Simulation summary

| formula | system | method | remark | result |
|---|---|---|---|---|
| (0001) surface of β-Si3N4 bearing 6.0 NH2 and 6.0 NH per square nanometer | band of the N-H stretch of weakly hydrogen-bonded NH bonded to two Si (one mode per cell) at the reacting site before the step N-H* + SiH3(NiPr2) → N-SiH3* + HNiPr2, 1.5 nm² surface cell | r2SCAN+rVV10 | such values missed their lab check in r2SCAN+rVV10 | harmonic wavenumber 3394 cm-1; harmonic wavenumber with D in place of H 2479 cm-1 |
| Si | H interstitial (H_i), charge +1, D3d symmetry, local vibrational mode: the only one, an asymmetric Si-H-Si stretch | RPBE at r2SCAN's lattice | rough, as the stretch pulls hard on its neighbours | harmonic wavenumber (64-site cell, one k-point) 2090 cm-1 |
| hydroxylated α-Al2O3(0001), with 15.3 bridging OH per nm² | band of the bend of OH bonded to two Al (the 2nd highest in wavenumber of 3 such; one mode per cell) at the reacting site before the step O-H* + MoOCl4 → O-MoOCl3* + HCl, 1.4 nm² cell | PBEsol | such values missed their lab check in r2SCAN+rVV10; less sure, as it couples to atoms that were held | harmonic wavenumber 779 cm-1 |
| α-cristobalite SiO2(101) at a coverage of 4.9 NH2 nm⁻² | band of the scissor of NH2 bonded to Si (the higher in wavenumber of 2 such; 4 modes per cell), 1.6 nm² surface cell | PBEsol | such values missed their lab check in r2SCAN+rVV10; one of several forms of this termination | harmonic wavenumber (intensity-weighted mean) 1535 cm-1 |